First-principles data

We ran r²SCAN on Er3Rh3Ga8 (Immm) and found that its elastic constant (C44) is 51.5 GPa, its elastic constant (C55) is 75.3 GPa and its elastic constant (C66) is 54.4 GPa. When VW2Si6 (C222) is calculated with r²SCAN, the elastic constant (C44) is 164 GPa, the elastic constant (C55) is 168 GPa and the elastic constant (C66) is 181 GPa.